First-principles data

| Crystal | Space group | System | Theory | Result |
|---|---|---|---|---|
| Ir₂Mn | Cmmm | under uniaxial strain of +3.6% in the [010] direction | DFT (r2SCAN) | distance from Ir to its farthest first-shell neighbor 2.791 angstrom |
| IrCoGe₂ | Pmn2₁ | - | DFT (r2SCAN) | distance from Ir to its farthest first-shell neighbor 3.095 angstrom |
| orthorhombic IrV | - | under uniaxial strain of -0.5% in the [100] direction | DFT (r2SCAN) | distance from Ir to its farthest first-shell neighbor 2.926 angstrom; average Poisson strain 0.171 % |
| Sc6NiRu2Ir3 | C2/m | +3% uniaxial strain along [010] | DFT (r2SCAN) | distance from Ir to its farthest first-shell neighbor 2.786 angstrom; average Poisson strain -0.799 % |